| Formula | Symmetry | Case | Method | Result |
|---|---|---|---|---|
| ZnFeO$_2$ | Pna2$_1$ | - | r2SCAN+U | V/N 12.2 Å3/atom |
| Co7BeSi3 | R3m | double counting: fixed, bands: pbesol, kelvin: 600 | PBEsol+DMFT at 600 K with a fixed double counting, paramagnetic | gap in the paramagnetic DMFT spectral function 0.0 eV; correlation-induced mass enhancement calculated with DMFT 2.11; Sommerfeld parameter γ per f.u. in dynamical mean-field theory (DMFT) 83.7 mJ/(mol K²); max. long-lived local moment m$_z$ (DMFT, PM phase) 0.92 Bohr magnetons; largest single-axis instantaneous local moment from dynamical mean-field theory 1.59 Bohr magnetons |
| Be$_3$WMo$_2$N$_6$ | Cm | - | derived from r2SCAN and from AFQMC on cohesion (with the RPA's size correction) | volumetric cohesive energy from auxiliary-field quantum Monte Carlo 0.642 eV/Å³ |
| Hf$_3$Cr$_3$Si$_3$H$_2$ | Pmmn | double counting: fixed, bands: r2scan, kelvin: 600 | r2SCAN+DMFT at 600 K with a fixed double counting, paramagnetic | gap in the paramagnetic DMFT spectral function 0.0 eV; max. long-lived local moment m$_z$ (DMFT, PM phase) 0.79 Bohr magnetons; largest single-axis instantaneous local moment from dynamical mean-field theory 2.06 Bohr magnetons |
| Ni3Sn | I4/mmm | - | r2SCAN meta-GGA | ρ 9.74 g/cc; energy relative to the most stable decomposition products 27 meV/atom; cohesive energy (E$_{coh}$) 4.41 eV/atom; total density of states (TDOS) at E$_F$ 0.53 per eV per atom |
| VAs$_2$O$_6$ | P-31m | start: HSE06 | spin-polarised G₀W₀@HSE06 (with PBEsol+U's spin-orbit coupling added) | fundamental gap from one-shot GW on top of HSE06 including spin–orbit effects 2.99 eV; energy separation between spin-up and spin-down conduction band minima from one-shot GW on HSE06 with spin-orbit interaction 0.00 eV; E(lowest empty d) − E$_{CBM}$ (G₀W₀/HSE06 + SOC) 3.16 eV |
| Ti$_4$CrMnInAl(10-17) | R3m | - | r2SCAN meta-GGA | surface energy σ 1.95 J/m^2 |
| RuB$_3$ | P-6m2 | - | r2SCAN meta-GGA | ρ 6.74 g/cc; energy relative to the most stable decomposition products 72 meV/atom; cohesive energy (E$_{coh}$) 6.38 eV/atom; total density of states (TDOS) at E$_F$ 0.56 per eV per atom |
| Ba$_2$NiGe$_2$P$_5$ | P4/nmm | - | r2SCAN meta-GGA | V/N 22.1 Å3/atom |
| Ti$_4$GaB$_6$ | Cmmm | - | DFT (PBEsol) | ρ 5.16 g/cc; energy relative to the most stable decomposition products 51 meV/atom; total density of states (TDOS) at E$_F$ 0.27 per eV per atom |
| BaAlSn$_3$ | P3 | - | r2SCAN meta-GGA | V/N 32.2 Å3/atom |
| SiOI$_2$ | Pna2$_1$ | - | HSE06 hybrid DFT | computed VBM–CBM gap 4.65 eV |